Relaxed structures from a DFT study of an In vacancy near the interface of pseudomorphic In0.5Ga0.5As on InP(001)

They can include metastable forms and reference structures, such as a clean host or a free molecule. Learned potentials proposed many of the starting structures, and made any amorphous part.

A periodic cell (As112Ga48In143P80, charge +1), relaxed in HSE06:
383
Lattice="11.8138 11.8138 0 -11.8138 11.8138 0 0 0 35.5036" pbc="T T T"
As -1.55 1.569 0.749
As 1.519 4.34 0.749
As -7.458 7.483 0.766
As -1.554 7.481 0.754
As 4.351 7.474 0.754
As 1.513 10.248 0.755
As 7.425 10.243 0.753
As -4.392 10.251 0.766
As -7.459 13.384 0.752
As -1.564 13.382 0.773
As 4.352 13.385 0.756
As -4.393 16.15 0.755
As 1.512 16.16 0.772
As 7.427 16.156 0.753
As -1.552 19.285 0.753
As 1.521 22.06 0.753
Ga 2.934 2.955 2.232
In -0.019 5.908 2.179
In 5.879 5.899 2.186
Ga 8.837 8.849 2.232
Ga -2.972 8.862 2.245
Ga 2.929 8.859 2.234
In -5.932 11.82 2.197
In -0.027 11.806 2.197
In 5.881 11.807 2.182
In 11.795 11.812 2.181
Ga 2.937 14.771 2.244
Ga 8.843 14.765 2.23
In -0.033 17.724 2.209
In 5.894 17.723 2.191
Ga 2.932 20.684 2.249
Ga -2.992 14.766 2.255
As -1.618 4.457 3.677
As 4.28 4.451 3.689
As -4.326 7.361 3.695
As 1.568 7.362 3.683
As 10.198 10.35 3.671
As -7.534 10.38 3.704
As -1.623 10.355 3.705
As 4.284 10.354 3.683
As -10.238 13.269 3.68
As -4.361 13.279 3.715
As 1.569 13.271 3.681
As 7.481 13.264 3.672
As -1.645 16.272 3.702
As 4.301 16.271 3.692
As -4.341 19.167 3.681
As 1.577 19.181 3.697
In -0.02 2.958 5.115
In 5.871 8.842 5.127
In -5.929 8.869 5.127
Ga 8.824 11.789 5.14
In -0.029 14.774 5.124
In 5.901 14.765 5.133
In -0.027 20.679 5.139
Ga -2.966 5.903 5.176
Ga 2.923 5.911 5.167
In -0.026 8.844 5.15
Ga -8.895 11.837 5.195
Ga -2.985 11.822 5.179
Ga 2.925 11.814 5.159
In -5.97 14.772 5.177
Ga -3.02 17.711 5.193
Ga 2.939 17.725 5.176
As -4.315 4.413 6.639
As 1.547 4.43 6.622
As 4.28 7.386 6.633
As -10.256 10.344 6.645
As -4.358 10.338 6.631
As 1.555 10.339 6.618
As 7.461 10.314 6.606
As -1.624 13.322 6.62
As 4.299 13.298 6.606
As 10.203 13.276 6.576
As 1.569 16.233 6.614
As -1.613 19.187 6.611
As 4.311 19.214 6.628
As -1.605 7.366 6.661
As -7.582 13.334 6.704
As -4.42 16.259 6.683
In 0.004 5.895 8.135
Ga 8.807 8.816 8.061
Ga -2.977 8.872 8.092
Ga 2.921 8.871 8.086
In -5.942 11.834 8.093
In -0.021 11.844 8.071
In 5.866 11.795 8.06
In 11.729 11.794 8.08
Ga 8.844 14.695 8.069
Ga -3 14.785 8.091
Ga 2.939 14.766 8.081
In -0.019 17.712 8.077
In 5.902 17.722 8.085
Ga 2.934 20.679 8.095
Ga 2.861 3.026 8.187
In 5.758 5.888 8.194
As 10.187 10.274 9.53
As -1.639 10.395 9.532
As 7.459 13.267 9.534
As 4.31 16.242 9.544
As 1.583 19.182 9.546
As 1.385 1.539 9.646
As -1.54 4.284 9.604
As -4.298 7.36 9.559
As 1.545 7.43 9.577
As 4.29 10.338 9.554
As -7.544 10.371 9.57
As -4.374 13.327 9.569
As 1.582 13.295 9.553
As -1.611 16.244 9.552
As -4.362 19.176 9.561
As 4.083 4.513 9.763
Ga 8.835 11.774 10.942
In -5.915 8.861 11.012
In -0.058 8.93 10.993
In 5.892 8.874 11.015
Ga 2.938 11.817 11.027
Ga -2.984 11.855 11.018
In -5.961 14.841 11.011
In -0.009 14.774 11.014
In 5.902 14.772 11.014
Ga -2.968 17.719 11.015
Ga 2.949 17.71 11.015
In -0.02 20.638 11.008
As -0.018 3.017 11.123
Ga -2.909 5.899 11.05
Ga -8.953 11.813 11.059
Ga 2.621 6.007 11.331
As 10.271 13.305 12.334
As -4.304 4.431 12.471
As -1.496 7.335 12.482
As 4.311 7.422 12.52
As -10.241 10.29 12.495
As -4.29 10.314 12.469
As 1.589 10.34 12.492
As 7.5 10.358 12.482
As -7.473 13.248 12.473
As -1.586 13.289 12.488
As 4.324 13.29 12.481
As 1.584 16.248 12.484
As -4.326 16.25 12.491
As -1.596 19.176 12.491
As 4.331 19.176 12.477
In 0.529 5.831 13.42
Ga -2.836 3.027 13.896
In 5.926 5.942 13.947
Ga -2.894 8.826 13.919
Ga 8.864 8.866 13.926
In -11.798 11.821 13.911
Ga -2.948 14.766 13.935
Ga 2.963 14.773 13.934
Ga 2.973 20.638 13.946
In -5.884 5.902 13.964
Ga 3.002 8.913 13.988
In -5.86 11.755 13.987
In 0.017 11.823 13.968
In 5.947 11.863 13.966
In 0.002 17.712 13.974
Ga -8.551 14.436 14.279
As -1.31 4.516 15.153
As 1.626 7.37 15.342
As 4.345 4.441 15.443
As -4.26 7.388 15.392
As -7.477 10.277 15.426
As -1.571 10.308 15.404
As 10.23 10.346 15.386
As 4.358 10.378 15.434
As -4.297 13.301 15.418
As 1.608 13.325 15.42
As 7.598 13.359 15.363
As -1.596 16.219 15.423
As 4.333 16.22 15.411
As -4.303 19.235 15.425
As 1.604 19.205 15.423
As -10.241 13.236 15.498
Ga -2.789 5.893 16.724
Ga 8.888 11.843 16.848
In -0.009 3.03 16.876
Ga 2.936 5.943 16.877
In -5.856 8.825 16.912
In 0.039 8.828 16.856
In 5.924 8.888 16.918
Ga -8.821 11.736 16.917
Ga -2.929 11.797 16.86
Ga 2.981 11.846 16.871
In -5.865 14.748 16.941
In 0.01 14.77 16.914
In 5.973 14.784 16.881
Ga -2.942 17.729 16.859
Ga 2.974 17.709 16.863
In 0.008 20.685 16.888
As -4.258 4.54 18.255
As 1.56 4.52 18.348
As -1.487 7.283 18.311
As 4.395 7.302 18.339
As -4.348 10.416 18.341
As 1.56 10.416 18.308
As 7.474 10.453 18.335
As -1.52 13.191 18.34
As 4.421 13.229 18.327
As 10.318 13.226 18.315
As 1.55 16.334 18.344
As -1.523 19.119 18.333
As 4.403 19.089 18.337
As -10.27 10.39 18.371
As -7.424 13.186 18.352
As -4.352 16.343 18.353
In 0.02 0.018 19.941
In -2.927 2.962 19.886
In -5.829 5.89 19.897
In -8.828 8.83 19.917
In -2.917 8.842 19.884
In 2.97 8.87 19.898
In 0.028 11.797 19.929
In 5.93 11.828 19.944
In -8.842 14.763 19.911
In -2.934 14.759 19.905
In 2.988 14.775 19.896
In 0.014 17.727 19.939
In -2.936 20.687 19.899
In 0.024 5.911 19.95
In -5.88 11.799 19.954
In -5.897 17.727 19.954
P 1.488 1.498 21.404
P -1.449 4.411 21.395
P -4.405 7.397 21.384
P 1.493 7.41 21.397
P 7.394 7.413 21.393
P -7.359 10.308 21.4
P -1.447 10.309 21.386
P 4.457 10.325 21.39
P -4.42 13.307 21.4
P 1.494 13.309 21.378
P 7.405 13.324 21.389
P -7.362 16.223 21.401
P -1.456 16.226 21.391
P 4.487 16.233 21.371
P 1.486 19.208 21.404
P -1.451 22.142 21.391
In 2.987 17.712 22.845
In 0.013 2.956 22.899
In -2.933 5.904 22.859
In 2.967 5.909 22.862
In -5.882 8.848 22.887
In 0.017 8.86 22.895
In 5.92 8.866 22.892
In -8.844 11.808 22.861
In -2.932 11.804 22.851
In 2.969 11.817 22.852
In 8.877 11.82 22.855
In -5.892 14.764 22.897
In 0.021 14.763 22.879
In 5.928 14.771 22.889
In -2.94 17.723 22.854
In 0.015 20.679 22.89
P -4.41 4.439 24.349
P -7.372 7.374 24.344
P -1.467 7.378 24.349
P 4.438 7.382 24.347
P -10.32 10.344 24.35
P -4.41 10.34 24.342
P 1.496 10.348 24.345
P 7.402 10.35 24.345
P -7.377 13.283 24.349
P -1.466 13.284 24.338
P 4.441 13.288 24.341
P 1.502 16.248 24.334
P -4.413 16.254 24.345
P -1.47 19.194 24.342
P -1.47 1.473 24.351
P 1.494 4.44 24.351
In -2.945 2.954 25.828
In -5.896 5.905 25.826
In 0.009 5.907 25.829
In -8.849 8.855 25.82
In -2.943 8.858 25.825
In 2.962 8.863 25.824
In -11.805 11.813 25.826
In -5.895 11.808 25.82
In 0.01 11.815 25.822
In 5.915 11.816 25.823
In -8.851 14.766 25.826
In -2.941 14.765 25.817
In 2.964 14.766 25.82
In -5.898 17.721 25.823
In 0.015 17.718 25.812
In -2.945 20.675 25.821
P -1.471 4.433 27.301
P -4.426 7.385 27.298
P 1.481 7.388 27.299
P -7.376 10.336 27.295
P -1.469 10.34 27.295
P 4.437 10.342 27.297
P -10.333 13.291 27.299
P -4.424 13.291 27.291
P 1.482 13.293 27.295
P 7.386 13.293 27.3
P -7.376 16.246 27.297
P -1.466 16.246 27.289
P 4.436 16.244 27.297
P -4.425 19.2 27.296
P 1.482 19.195 27.293
P -1.471 22.151 27.298
In 0.001 2.952 28.773
In -2.953 5.907 28.776
In 2.956 5.907 28.772
In -5.905 8.858 28.773
In 0.002 8.862 28.773
In 5.909 8.861 28.771
In -8.857 11.81 28.771
In -2.951 11.813 28.771
In 2.955 11.815 28.774
In 8.861 11.812 28.774
In -5.902 14.765 28.769
In 0.003 14.768 28.77
In 5.906 14.767 28.776
In -2.948 17.719 28.768
In 2.955 17.719 28.773
In 0.003 20.67 28.77
P -1.485 1.484 30.248
P 1.48 4.425 30.246
P -7.391 7.391 30.247
P -1.485 7.395 30.248
P 4.424 7.393 30.246
P -4.427 10.332 30.245
P 1.479 10.335 30.249
P 7.386 10.331 30.249
P -7.388 13.298 30.244
P -1.483 13.3 30.245
P -4.424 16.237 30.244
P 1.479 16.238 30.248
P -1.482 19.203 30.247
P 1.481 22.142 30.246
P 4.42 13.301 30.252
P 7.384 16.24 30.251
In 2.949 2.952 31.735
In -0.006 5.907 31.701
In 5.903 5.905 31.699
In -2.96 8.862 31.741
In 2.948 8.861 31.739
In 8.855 8.857 31.739
In -5.911 11.812 31.702
In -0.007 11.816 31.706
In 5.9 11.812 31.705
In 11.809 11.81 31.701
In -2.958 14.765 31.739
In 2.944 14.768 31.746
In 8.854 14.766 31.74
In -0.005 17.717 31.707
In 5.898 17.721 31.708
In 2.948 20.672 31.741
P -1.48 4.454 33.197
P 4.428 4.452 33.195
P -4.447 7.367 33.202
P 1.46 7.365 33.197
P -7.385 10.359 33.199
P -1.483 10.363 33.202
P 4.425 10.36 33.202
P 10.335 10.357 33.199
P -10.351 13.269 33.195
P -4.445 13.269 33.199
P 1.455 13.275 33.207
P 7.368 13.271 33.2
P -1.479 16.262 33.204
P 4.423 16.27 33.208
P -4.445 19.175 33.199
P 1.463 19.176 33.202
In -0.011 2.952 34.645
In -0.014 8.86 34.649
In -5.921 14.765 34.647
In -2.966 5.908 34.695
In 2.941 5.906 34.691
In -5.92 8.862 34.658
In 5.892 8.856 34.65
In -8.872 11.813 34.694
In -2.969 11.814 34.703
In 2.937 11.814 34.699
In 8.847 11.81 34.695
In -0.018 14.765 34.669
In 5.893 14.766 34.653
In -2.968 17.715 34.697
In 2.937 17.723 34.71
In -0.013 20.671 34.652

A periodic cell (As112Ga48In143P80, net moment 1 μB), relaxed in HSE06:
383
Lattice="11.8138 11.8138 0 -11.8138 11.8138 0 0 0 35.5036" pbc="T T T"
As 1.521 4.341 0.75
As -1.547 1.57 0.75
As -7.456 7.484 0.766
As -1.553 7.482 0.755
As 4.354 7.475 0.755
As 7.428 10.245 0.753
As -4.39 10.253 0.766
As 1.515 10.25 0.756
As -7.456 13.384 0.754
As -1.561 13.383 0.772
As 4.353 13.388 0.756
As -4.389 16.151 0.756
As 1.515 16.164 0.769
As 7.428 16.158 0.753
As -1.547 19.285 0.755
As 1.525 22.061 0.754
Ga 2.936 2.956 2.235
In -0.017 5.91 2.182
In 5.883 5.9 2.189
Ga 8.842 8.85 2.234
Ga -2.971 8.865 2.247
Ga 2.931 8.862 2.236
In -5.929 11.82 2.203
In -0.025 11.807 2.201
In 5.884 11.81 2.184
In 11.798 11.813 2.184
Ga 2.937 14.776 2.245
Ga 8.844 14.767 2.232
In -0.026 17.725 2.215
In 5.895 17.725 2.195
Ga -2.988 14.766 2.258
Ga 2.937 20.685 2.253
As -1.618 4.459 3.677
As 4.284 4.452 3.69
As -4.326 7.365 3.695
As 1.57 7.365 3.682
As -7.53 10.378 3.707
As -1.622 10.356 3.707
As 4.286 10.358 3.682
As 10.202 10.35 3.672
As -10.235 13.27 3.681
As -4.356 13.279 3.718
As 1.569 13.279 3.68
As 7.482 13.267 3.673
As -1.637 16.268 3.704
As 4.3 16.275 3.694
As -4.335 19.168 3.681
As 1.582 19.184 3.702
In -0.02 2.958 5.116
In 5.877 8.846 5.126
In -5.926 8.87 5.139
Ga 8.827 11.791 5.143
In -0.029 14.769 5.141
In 5.9 14.769 5.137
In -0.022 20.683 5.147
Ga -2.966 5.907 5.179
Ga 2.927 5.915 5.167
In -0.027 8.845 5.154
Ga -8.891 11.837 5.2
Ga -2.983 11.821 5.189
Ga 2.926 11.823 5.157
In -5.968 14.771 5.182
Ga -3.011 17.711 5.194
Ga 2.943 17.729 5.188
As -4.32 4.42 6.638
As 1.548 4.434 6.615
As 4.287 7.389 6.627
As -4.354 10.338 6.641
As 7.465 10.317 6.607
As 1.553 10.351 6.609
As -1.622 13.313 6.637
As 4.3 13.3 6.607
As 10.203 13.278 6.576
As 1.569 16.236 6.622
As -1.608 19.189 6.614
As 4.315 19.217 6.642
As -1.606 7.367 6.661
As -10.253 10.349 6.651
As -7.577 13.331 6.705
As -4.405 16.256 6.677
In -5.903 5.914 8.105
In 0.002 5.891 8.135
Ga 8.815 8.821 8.066
Ga -8.875 8.876 8.113
Ga -2.975 8.868 8.107
Ga 2.923 8.883 8.07
In -5.941 11.832 8.109
In -0.025 11.827 8.095
In 5.869 11.798 8.065
In 11.734 11.806 8.089
Ga 8.843 14.702 8.067
Ga -3.002 14.78 8.106
Ga 2.94 14.766 8.088
In -0.019 17.715 8.091
Ga 2.86 3.028 8.181
In 5.779 5.892 8.181
As 1.544 7.449 9.548
As 10.192 10.28 9.532
As 7.462 13.271 9.534
As 1.391 1.55 9.648
As -1.55 4.287 9.597
As -4.287 7.36 9.581
As 4.293 10.337 9.551
As -7.547 10.383 9.589
As -1.629 10.368 9.561
As -4.375 13.324 9.585
As 1.582 13.293 9.557
As -1.612 16.245 9.56
As 4.311 16.242 9.551
As -4.354 19.179 9.559
As 1.581 19.189 9.555
As 4.122 4.502 9.729
Ga 8.846 11.786 10.949
In -5.907 8.874 11.024
In -0.066 8.875 11.037
In 5.903 8.879 11.017
Ga -2.991 11.836 11.03
Ga 2.937 11.81 11.029
In -5.994 14.798 11.047
In -0.013 14.769 11.023
In 5.906 14.772 11.022
Ga -2.979 17.713 11.028
Ga 2.95 17.715 11.023
In -0.013 20.654 11.024
As -0.02 3.03 11.115
Ga -2.876 5.909 11.081
Ga -8.921 11.865 11.092
Ga 2.688 6.023 11.242
As 10.28 13.311 12.34
As -4.299 4.43 12.474
As 4.329 7.42 12.512
As -10.243 10.32 12.498
As -4.301 10.323 12.498
As 1.588 10.331 12.489
As 7.507 10.365 12.481
As -1.592 13.285 12.49
As 4.324 13.285 12.482
As 1.582 16.248 12.487
As -4.349 16.251 12.493
As -1.598 19.179 12.49
As 4.33 19.182 12.48
As -1.393 7.219 12.556
As -7.589 13.359 12.55
In 0.747 5.548 13.442
In 0.029 0.037 13.949
Ga -2.836 3.025 13.908
Ga -2.863 8.783 13.892
Ga 8.864 8.868 13.932
Ga -2.962 14.77 13.93
Ga 2.961 14.769 13.934
Ga 2.965 20.656 13.94
Ga 2.807 3.049 14.027
In -5.883 5.902 13.963
In 5.902 5.927 13.984
Ga 2.991 8.889 13.98
In -5.928 11.822 13.958
In 0.014 11.813 13.965
In 5.941 11.852 13.971
In -0.002 17.715 13.977
As -1.314 4.496 15.177
As 1.633 7.323 15.319
As 4.323 4.425 15.443
As -4.255 7.383 15.389
As -7.484 10.292 15.416
As -1.572 10.289 15.393
As 10.228 10.348 15.386
As 4.352 10.359 15.429
As -4.308 13.3 15.408
As 1.606 13.317 15.417
As 7.592 13.349 15.367
As -1.601 16.219 15.42
As 4.331 16.219 15.409
As -4.303 19.235 15.424
As 1.602 19.211 15.419
As -10.219 13.276 15.481
Ga -2.793 5.877 16.721
In 0.044 8.791 16.822
Ga -2.936 11.789 16.837
In -0.016 2.985 16.879
Ga 2.984 5.948 16.864
In -5.86 8.835 16.887
In 5.923 8.88 16.921
Ga -8.836 11.77 16.885
Ga 2.977 11.832 16.864
Ga 8.886 11.837 16.855
In -5.892 14.754 16.91
In 0.006 14.767 16.906
In 5.969 14.778 16.878
Ga -2.948 17.727 16.861
Ga 2.971 17.713 16.857
In 0.008 20.692 16.889
As -4.267 4.534 18.26
As 1.561 4.522 18.324
As -1.489 7.274 18.305
As -4.351 10.415 18.332
As 1.552 10.394 18.292
As 7.47 10.448 18.339
As -7.428 13.189 18.345
As -1.526 13.185 18.327
As 4.414 13.221 18.324
As 10.302 13.215 18.338
As -4.36 16.333 18.343
As 1.548 16.333 18.338
As -1.522 19.12 18.331
As 4.403 19.097 18.327
As 4.4 7.31 18.359
As -10.266 10.402 18.36
In -2.935 2.961 19.891
In -5.837 5.891 19.889
In 0.034 5.899 19.932
In -8.833 8.837 19.903
In -2.917 8.839 19.868
In 2.967 8.872 19.899
In -11.794 11.822 19.941
In -5.886 11.803 19.94
In 0.025 11.787 19.908
In 5.926 11.826 19.942
In -8.85 14.772 19.891
In -2.937 14.759 19.891
In 2.984 14.771 19.888
In 0.013 17.726 19.935
In -2.936 20.684 19.898
In -5.888 17.722 19.951
P 1.49 1.5 21.398
P -1.449 4.412 21.392
P -4.406 7.397 21.377
P 1.488 7.407 21.395
P 7.397 7.411 21.398
P -7.359 10.308 21.394
P -1.45 10.306 21.378
P 4.453 10.327 21.394
P -4.42 13.306 21.393
P 1.489 13.301 21.368
P 7.397 13.321 21.395
P -7.363 16.221 21.397
P -1.456 16.222 21.387
P 4.482 16.231 21.368
P 1.487 19.209 21.399
P -1.452 22.137 21.396
In -2.933 11.804 22.841
In 2.965 11.819 22.849
In 2.985 17.711 22.84
In 0.014 2.954 22.89
In -2.933 5.905 22.85
In 2.968 5.908 22.852
In -5.883 8.848 22.878
In 0.014 8.858 22.887
In 5.919 8.865 22.888
In -8.844 11.81 22.851
In 8.875 11.818 22.854
In -5.893 14.763 22.887
In 0.02 14.759 22.87
In 5.922 14.772 22.887
In -2.937 17.72 22.851
In 0.017 20.675 22.887
P -1.469 1.473 24.349
P -4.411 4.44 24.346
P 1.494 4.439 24.348
P -7.371 7.374 24.34
P -1.469 7.378 24.347
P 4.437 7.38 24.346
P -10.319 10.344 24.346
P -4.409 10.339 24.338
P 1.493 10.347 24.343
P 7.4 10.349 24.346
P -7.376 13.282 24.346
P -1.466 13.281 24.334
P 4.436 13.289 24.343
P 1.501 16.245 24.331
P -4.413 16.251 24.343
P -1.468 19.191 24.344
In -2.945 2.954 25.822
In -5.896 5.905 25.821
In 0.009 5.907 25.822
In -8.847 8.856 25.815
In -2.943 8.859 25.82
In 2.962 8.863 25.819
In -11.804 11.812 25.821
In -5.894 11.808 25.815
In 0.009 11.814 25.817
In 5.915 11.816 25.82
In -8.851 14.766 25.819
In -2.941 14.764 25.812
In 2.962 14.767 25.819
In -5.897 17.72 25.818
In 0.016 17.715 25.809
In -2.944 20.674 25.817
P -1.47 4.433 27.299
P -4.425 7.385 27.297
P 1.482 7.387 27.297
P -7.374 10.336 27.293
P -1.469 10.34 27.295
P 4.437 10.341 27.296
P -10.332 13.292 27.296
P -4.423 13.29 27.29
P 1.481 13.292 27.295
P 7.387 13.293 27.298
P -7.375 16.246 27.294
P -1.465 16.244 27.288
P 4.437 16.245 27.296
P -4.424 19.199 27.295
P 1.484 19.195 27.291
P -1.469 22.151 27.296
In 0.003 2.952 28.77
In -2.951 5.907 28.773
In 2.957 5.907 28.769
In -5.904 8.859 28.77
In 0.003 8.862 28.771
In 5.91 8.861 28.768
In -8.855 11.811 28.768
In -2.95 11.814 28.769
In 2.955 11.815 28.772
In 8.863 11.813 28.771
In -5.901 14.765 28.765
In 0.003 14.767 28.768
In 5.908 14.767 28.773
In -2.947 17.718 28.765
In 2.956 17.72 28.771
In 0.005 20.67 28.767
P -1.483 1.485 30.247
P -4.428 4.426 30.25
P 1.482 4.426 30.245
P -7.389 7.392 30.247
P -1.483 7.395 30.247
P 4.425 7.393 30.246
P -10.331 10.33 30.244
P -4.425 10.333 30.245
P 1.48 10.335 30.249
P 7.388 10.331 30.248
P -7.387 13.298 30.243
P -1.482 13.3 30.245
P -4.423 16.238 30.243
P 1.481 16.239 30.247
P -1.48 19.203 30.246
P 4.422 13.301 30.251
In 2.951 2.953 31.735
In -0.004 5.907 31.701
In 5.905 5.906 31.699
In -2.958 8.862 31.74
In 2.95 8.862 31.739
In 8.857 8.857 31.738
In -5.91 11.813 31.701
In -0.006 11.817 31.706
In 5.902 11.813 31.704
In 11.811 11.811 31.7
In -2.956 14.766 31.739
In 2.946 14.769 31.745
In 8.856 14.767 31.739
In -0.003 17.718 31.706
In 5.901 17.722 31.707
In 2.95 20.674 31.739
P -1.478 4.455 33.197
P 4.43 4.453 33.195
P -4.445 7.368 33.202
P 1.462 7.366 33.198
P -7.383 10.36 33.199
P -1.481 10.363 33.202
P 4.427 10.361 33.202
P 10.338 10.358 33.198
P -10.348 13.27 33.195
P -4.443 13.271 33.199
P 1.458 13.276 33.206
P 7.37 13.271 33.2
P -1.477 16.263 33.203
P 4.425 16.271 33.206
P -4.442 19.176 33.199
P 1.465 19.178 33.2
In -0.009 2.953 34.647
In -5.918 14.766 34.65
In -2.964 5.909 34.697
In 2.943 5.907 34.693
In -5.917 8.864 34.659
In -0.012 8.862 34.651
In 5.895 8.857 34.652
In -8.869 11.814 34.696
In -2.967 11.815 34.704
In 2.939 11.816 34.7
In 8.85 11.811 34.696
In -0.016 14.767 34.669
In 5.895 14.768 34.653
In -2.964 17.716 34.7
In 2.94 17.726 34.709
In -0.009 20.672 34.654
